First-principles data

formula, symmetry, case, method, result, experiment
diopside (calcium magnesium disilicate), -, -, DFT (PBEsol), lowest zone-center optical phonon frequency (negative if imaginary) 109.7 1/cm; average electronic part of the relative permittivity 3.058; static refractive index n(0) averaged over directions 1.749, "refractive index = 1.683 (diopside, at 589 nm, mean over optical directions)"
MgAu2SiS4, Pmn21, -, DFT (PBE), atomic volume 23.4 A^3/atom, -
Hf3S4Se2, -, "2D sheet, uniaxial strain of +0.5% in the sheet plane, transverse to the shortest primitive vector", DFT (PBE), electron affinity (EA) 5.01 eV, -
LuSiGeNbO8, I-4m2, -, MACE-MPA-0 (machine-learned potential), E_f -2.77 eV per atom, -
ordered Ge0.75Sn0.25, P-4m2, uniaxial [110] strain of +1.2%, DFT (PBE), mean strain normal to the load axis -0.334 %, -
hexagonal perovskite caesium magnesium chloride, -, +1% isotropic strain within the (0001) plane, DFT (PBE), ε_⊥ (normal to the (0001) plane) -0.141 %, -
InGaSTe, Pmn21, "+3% strain along [100], no Poisson relaxation", revPBE+D3(BJ), directionally averaged hole effective mass (harmonic mean) 0.470 m_e, -
CoPd, P-6m2, -, revTPSS, net magnetization 1.09 Bohr magnetons per atom, "CoPd (Fm-3m): saturation moment per atom = 1.16 μB (extrapolated to 0 K and infinite field, magnetic induction)"